First-principles data

Compound & Space group & System & Functional & Remark & Result \\
\hline
monoclinic LiAlSiGeO$_6$ & P2, monoclinic & ε$_{biax}$ = +0.5% in the (010) plane & rigid-ion Morse (force field) & - & E(ε) − E(0) 0.242 meV per atom; half-trace of the in-plane stress tensor (compression negative) 0.550 GPa \\
CoCu2 & P-3m1 & +1.5% biaxial strain in the (0001) plane & MEAM (force field) & - & E(ε) − E(0) 4.424 meV per atom; half-trace of the in-plane stress tensor (compression negative) 3.905 GPa \\
tetragonal Pt$_3$CuNiAl$_3$ & I4mm, tetragonal & ε$_{biax}$ = +2% in the (100) plane & EAM (force field) & - & E(ε) − E(0) 8.503 meV per atom; half-trace of the in-plane stress tensor (compression negative) 4.516 GPa \\
cubic CO$_2$ & Pa$\bar{3}$, cubic & +3% [110] uniaxial strain & rev-vdW-DF2 & - & E(ε) − E(0) 0.069 meV per atom; uniaxial normal stress (compression negative) 0.310 GPa \\
orthorhombic RhSn$_2$ & Cmce, orthorhombic & +2% axial strain along [100] at fixed cross-section & PET-MAD-S 1.6 (machine-learned potential) & - & E(ε) − E(0) 3.672 meV per atom; uniaxial normal stress (compression negative) 2.799 GPa \\
Cu2CrSe4 & I-42m & -1% uniaxial strain along [001] & r2SCAN+rVV10 & - & E(ε) − E(0) 0.323 meV per atom; uniaxial normal stress (compression negative) -0.297 GPa \\
rhombohedral In$_4$Al$_3$Sb$_2$As$_5$ & R3m, rhombohedral & ε$_{biax}$ = -2.4% in the (10$\bar{1}$0) plane & PET-OMat-S (machine-learned potential) & - & E(ε) − E(0) 10.46 meV per atom; half-trace of the in-plane stress tensor (compression negative) -2.429 GPa \\
tetragonal Ti$_2$Co$_3$Al & P4/mmm, tetragonal & ε$_{biax}$ = -2.25% in the (001) plane & MACE-MPA-0 (machine-learned potential) & - & E(ε) − E(0) 8.135 meV per atom; half-trace of the in-plane stress tensor (compression negative) -4.145 GPa \\
trigonal Cd$_4$Zn$_4$Se$_7$Te & P3m1, trigonal & [11$\bar{2}$0]–[0001] shear strain: +6.75% & PBEsol & - & E(ε) − E(0) 5.513 meV per atom; τ$_{shear}$ 1.013 GPa \\
trigonal PdAu$_2$In & P3m1, trigonal & -1.5% [11$\bar{2}$0] uniaxial strain & MACE-MPA-0 (machine-learned potential) & - & E(ε) − E(0) 0.230 meV per atom; uniaxial normal stress (compression negative) -0.283 GPa \\
rhombohedral RbPbCl$_3$ & R$\bar{3}$, rhombohedral & ε$_{biax}$ = -0.8% in the (11$\bar{2}$0) plane & PBEsol & - & E(ε) − E(0) 0.218 meV per atom; half-trace of the in-plane stress tensor (compression negative) -0.118 GPa \\
monoclinic TiSi$_2$O$_6$ & C2, monoclinic & [001]–[010] shear strain: +1.8% & rigid-ion Morse (force field) & - & E(ε) − E(0) 0.416 meV per atom; τ$_{shear}$ 0.507 GPa \\
monoclinic RhCo$_2$Ni$_8$ & C2/m, monoclinic & ε$_{biax}$ = -0.8% in the (010) plane & PET-OMat-S (machine-learned potential) & - & E(ε) − E(0) 1.081 meV per atom; half-trace of the in-plane stress tensor (compression negative) -1.992 GPa \\
orthorhombic CdHgSSe & Ima2, orthorhombic & ε$_{biax}$ = +3% in the (001) plane & r²SCAN & - & E(ε) − E(0) 5.757 meV per atom; half-trace of the in-plane stress tensor (compression negative) 1.129 GPa \\
cubic Pt$_7$Al & Fm$\bar{3}$m, cubic & +3% [111] uniaxial strain & r²SCAN & - & E(ε) − E(0) 8.505 meV per atom; uniaxial normal stress (compression negative) 6.271 GPa \\
orthorhombic Sr$_3$GeO & Pnma, orthorhombic & ε$_{biax}$ = -0.75% in the (001) plane & PBEsol & - & E(ε) − E(0) 0.923 meV per atom; half-trace of the in-plane stress tensor (compression negative) -0.725 GPa \\
orthorhombic Sn$_3$Mg$_2$Se$_2$Te$_3$ & Immm, orthorhombic & ε$_{biax}$ = +1.5% in the (001) plane & r²SCAN & - & E(ε) − E(0) 3.754 meV per atom; half-trace of the in-plane stress tensor (compression negative) 1.418 GPa \\
tetragonal SiC & P$\bar{4}$m2, tetragonal & ε$_{biax}$ = +1% in the (001) plane & MEAM (force field) & - & E(ε) − E(0) 3.236 meV per atom; half-trace of the in-plane stress tensor (compression negative) 4.892 GPa \\
Zr3Fe2Cu & Cmmm & +2% biaxial strain in the (001) plane, other dimensions held & PET-OMat-S (machine-learned potential) & - & E(ε) − E(0) 10.80 meV per atom; half-trace of the in-plane stress tensor (compression negative) 5.069 GPa \\
rhombohedral Pd$_4$In$_3$ & R$\bar{3}$, rhombohedral & +2.25% axial strain along [1$\bar{1}$00] at fixed cross-section & PET-OMAD-S (machine-learned potential) & - & E(ε) − E(0) 4.424 meV per atom; uniaxial normal stress (compression negative) 3.565 GPa \\
AgCu3Zn4 & P4/mmm & -0.75% uniaxial strain along [001] & r²SCAN & doubtful: the k-mesh, or the interpolation on it, may be too coarse & E(ε) − E(0) 0.169 meV per atom; uniaxial normal stress (compression negative) -0.578 GPa \\
rhombohedral Co$_4$CuAl$_5$ & R$\bar{3}$m, rhombohedral & biaxially strained by +3% in the (0001) plane, cell otherwise fixed & CHGNet 0.3.0 (machine-learned potential) & - & E(ε) − E(0) 21.53 meV per atom; half-trace of the in-plane stress tensor (compression negative) 9.262 GPa \\
FeCoPI & - & 2D sheet, under an in-plane biaxial strain of +1% & optB88-vdW & doubtful & E(ε) − E(0) 2.081 meV per atom; mean in-plane stress (σ$_{xx}$ + σ$_{yy}$)/2 (negative in compression) 0.718 N/m \\
Fe6BSi2 & P-62m & +3% biaxial strain in the (0001) plane, other dimensions held & PET-OMat-S (machine-learned potential) & - & E(ε) − E(0) 25.66 meV per atom; half-trace of the in-plane stress tensor (compression negative) 11.97 GPa \\